{"compound": "K2PbCd2Te4", "space_group": "C2/m", "method": "HSE06 hybrid DFT", "V/N [Å³ per atom]": 36.2}
{"compound": "BaCuZn2", "space_group": "Cmcm", "method": "HSE06 hybrid DFT", "DOS near E_F (about ±0.2 eV) [states/eV per atom]": 0.323}
{"compound": "W3Cr3C2N4", "space_group": "P3m1", "system": "on the lattice of Nb3Cr3C2N4", "method": "r2SCAN meta-GGA", "net magnetization [μB/atom]": 0.58}
{"compound": "CuZnGa2", "space_group": "Cmcm", "system": "-2% biaxial strain in the (010) plane", "method": "optB88-vdW", "DOS near E_F (about ±0.2 eV) [states/eV per atom]": 0.251}
{"compound": "YAuSTe", "space_group": "R-3m", "method": "rev-vdW-DF2", "ΔH_f [eV/atom]": -1.15}
{"compound": "LiGaC4N4", "space_group": "P-43m", "method": "WC", "V/N [Å³ per atom]": 21.1}
{"compound": "SbH4Br", "space_group": "P4/nmm", "method": "rev-vdW-DF2", "V/N [Å³ per atom]": 15.2}
{"compound": "ordered MgSb0.5P1.5", "space_group": "Cmc21", "method": "PET-OMat-S+D3(BJ) (machine-learned potential)", "lowest zone-center optical phonon frequency (negative if imaginary) [cm-1]": 54.61}
{"compound": "Na3RuF7", "space_group": "Cm", "method": "HSE06 hybrid DFT", "calculated electronic band gap [eV]": 2.55}
{"compound": "Os4Rh5", "space_group": "I4/mmm", "method": "r2SCAN meta-GGA", "V/N [Å³ per atom]": 13.9}
{"compound": "Na2AgTlF6", "space_group": "R3", "system": "at 7.5 GPa", "method": "DFT (PBEsol)", "V/N [Å³ per atom]": 12.9}
{"compound": "HfTiNbSn", "space_group": "P4mm", "system": "+1.6% biaxial strain in the (001) plane", "method": "HSE06 hybrid DFT", "calculated electronic band gap [eV]": 0.00}